{"compound": "HfMnAs", "space_group": "No. 62", "method": "DFT (r2SCAN)", "sizes of spin moments (with spin-orbit coupling, Mn) [μB]": 2.92}
{"compound": "CsOsCl6", "space_group": "No. 166", "method": "r2SCAN+rVV10", "sizes of spin moments (with spin-orbit coupling, Os) [μB]": 1.54}
{"compound": "Hf2CoNiIr2Al2", "space_group": "No. 115", "method": "DFT (r2SCAN)", "sizes of spin moments (with spin-orbit coupling, Co) [μB]": 1.51, "sizes of spin moments (with spin-orbit coupling, Ni) [μB]": 0.00, "net spin moment (with spin-orbit coupling) [μB per formula unit]": 0.00}
{"compound": "PbEu3I8", "space_group": "No. 156", "method": "r2SCAN+rVV10", "sizes of spin moments (with spin-orbit coupling, Eu) [μB]": 6.89, "net spin moment (with spin-orbit coupling) [μB per formula unit]": 20.89}
{"compound": "Zr2MnIr4Si3", "space_group": "P-4m2", "method": "DFT (r2SCAN)", "sizes of spin moments (with spin-orbit coupling, Mn) [μB]": 3.04}
{"compound": "CmH2Br", "space_group": "R-3m", "method": "r2SCAN+rVV10", "sizes of spin moments (with spin-orbit coupling, Cm) [μB]": 6.07}
{"compound": "MnAu3Zn2", "space_group": "No. 123", "method": "DFT (r2SCAN)", "sizes of spin moments (with spin-orbit coupling, Mn) [μB]": 4.17, "net spin moment (with spin-orbit coupling) [μB per formula unit]": 4.24}
{"compound": "TlMn2In2Cl7", "space_group": "No. 12", "method": "r2SCAN+U+rVV10", "sizes of spin moments (with spin-orbit coupling, Mn) [μB]": 4.42}
{"compound": "BiCu6O8Br", "space_group": "No. 225", "method": "DFT (r2SCAN)", "sizes of spin moments (with spin-orbit coupling, Cu) [μB]": 0.57}
{"compound": "Tl2CuNpCl8", "space_group": "P2/m", "method": "r2SCAN+rVV10", "sizes of spin moments (with spin-orbit coupling, Cu) [μB]": 0.57, "sizes of spin moments (with spin-orbit coupling, Np) [μB]": 2.70}
{"compound": "Ta2MnPd9", "space_group": "No. 123", "method": "DFT (r2SCAN)", "sizes of spin moments (with spin-orbit coupling, Mn) [μB]": 4.33}
{"compound": "Cr2NiPt5", "space_group": "No. 55", "method": "DFT (r2SCAN)", "sizes of spin moments (with spin-orbit coupling, Cr) [μB]": 3.04, "sizes of spin moments (with spin-orbit coupling, Ni) [μB]": 0.94, "sizes of spin moments (with spin-orbit coupling, Pt) [μB]": 0.15, "net spin moment (with spin-orbit coupling) [μB per formula unit]": 4.74}
{"compound": "CrCo2Ir", "space_group": "No. 38", "method": "DFT (r2SCAN)", "sizes of spin moments (with spin-orbit coupling, Ir) [μB]": 0.47, "net spin moment (with spin-orbit coupling) [μB per formula unit]": 0.94}
{"compound": "AlPu3S6", "space_group": "No. 36", "method": "DFT (r2SCAN)", "sizes of spin moments (with spin-orbit coupling, Pu) [μB]": 4.54}
{"compound": "Sr2MnGaTe5", "space_group": "No. 36", "method": "r2SCAN+rVV10", "sizes of spin moments (with spin-orbit coupling, Mn) [μB]": 4.18, "net spin moment (with spin-orbit coupling) [μB per formula unit]": 4.06}
{"compound": "Cs2PaUSe4", "space_group": "No. 10", "method": "r2SCAN+rVV10", "sizes of spin moments (with spin-orbit coupling, Pa) [μB]": 1.18, "sizes of spin moments (with spin-orbit coupling, U) [μB]": 2.51}
{"compound": "BaFePoO6", "space_group": "No. 5", "method": "r2SCAN+U", "sizes of spin moments (with spin-orbit coupling, Fe) [μB]": 3.35, "net spin moment (with spin-orbit coupling) [μB per formula unit]": 4.00}
{"compound": "CdInNpBr6", "space_group": "No. 163", "method": "r2SCAN+U", "sizes of spin moments (with spin-orbit coupling, Np) [μB]": 3.65, "net spin moment (with spin-orbit coupling) [μB per formula unit]": 3.88}
{"compound": "NiIr", "space_group": "No. 59", "method": "DFT (r2SCAN)", "sizes of spin moments (with spin-orbit coupling, Ni) [μB]": 0.44}
{"compound": "K3TlMn2Br9", "space_group": "No. 164", "method": "r2SCAN+U+rVV10", "sizes of spin moments (with spin-orbit coupling, Tl) [μB]": 0.18, "sizes of spin moments (with spin-orbit coupling, Mn) [μB]": 4.41}
{"compound": "Tl2PuSnSe4", "space_group": "No. 10", "method": "r2SCAN+rVV10", "sizes of spin moments (with spin-orbit coupling, Pu) [μB]": 4.26}
{"compound": "PdVTe4", "space_group": "Cm", "method": "r2SCAN+rVV10", "sizes of spin moments (with spin-orbit coupling, V) [μB]": 1.47}
{"compound": "Pd6PtAu", "space_group": "No. 123", "method": "DFT (r2SCAN)", "sizes of spin moments (with spin-orbit coupling, Pd) [μB]": 0.28, "sizes of spin moments (with spin-orbit coupling, Pt) [μB]": 0.38, "net spin moment (with spin-orbit coupling) [μB per formula unit]": 2.02}
{"compound": "K2PuBr4Cl2", "space_group": "No. 12", "method": "r2SCAN+U", "sizes of spin moments (with spin-orbit coupling, Pu) [μB]": 3.72}
{"compound": "La4FeSn", "space_group": "No. 2", "method": "DFT (r2SCAN)", "sizes of spin moments (with spin-orbit coupling, Fe) [μB]": 2.63}
{"compound": "Np2MnIr3", "space_group": "R-3m", "method": "DFT (r2SCAN)", "sizes of spin moments (with spin-orbit coupling, Np) [μB]": 3.36, "sizes of spin moments (with spin-orbit coupling, Mn) [μB]": 3.46, "sizes of spin moments (with spin-orbit coupling, Ir) [μB]": 0.22, "net spin moment (with spin-orbit coupling) [μB per formula unit]": 3.54}
{"compound": "MnPd12Au3", "space_group": "No. 123", "method": "DFT (r2SCAN)", "sizes of spin moments (with spin-orbit coupling, Mn) [μB]": 4.18, "net spin moment (with spin-orbit coupling) [μB per formula unit]": 6.60}
{"compound": "CoPt12Cu3", "space_group": "No. 123", "method": "DFT (r2SCAN)", "sizes of spin moments (with spin-orbit coupling, Co) [μB]": 2.31}
{"compound": "Ru2PdPt8", "space_group": "No. 12", "method": "DFT (r2SCAN)", "sizes of spin moments (with spin-orbit coupling, Ru) [μB]": 0.39}
{"compound": "K2Pu2TiS6", "space_group": "C2/m", "method": "r2SCAN+rVV10", "sizes of spin moments (with spin-orbit coupling, Pu) [μB]": 4.43, "sizes of spin moments (with spin-orbit coupling, Ti) [μB]": 0.28, "net spin moment (with spin-orbit coupling) [μB per formula unit]": 9.69}
{"compound": "Mn2CuAu9", "space_group": "P4/mmm", "method": "DFT (r2SCAN)", "sizes of spin moments (with spin-orbit coupling, Mn) [μB]": 4.38}
{"compound": "RbNiNpSe3", "space_group": "P21/m", "method": "r2SCAN+rVV10", "sizes of spin moments (with spin-orbit coupling, Ni) [μB]": 1.10, "sizes of spin moments (with spin-orbit coupling, Np) [μB]": 3.23, "sizes of spin moments (with spin-orbit coupling, Se) [μB]": 0.11}